DFT results

GW (G0W0@HSE06) predicts that tetragonal ordered AuBr₀.₅I₀.₅ (space group #101) has a computed band-gap energy of 2.75 eV.

rev-vdW-DF2 gives 3R-MoSSe (space group R3m) (at 2 GPa) a computed minimum direct band gap of 1.647 eV.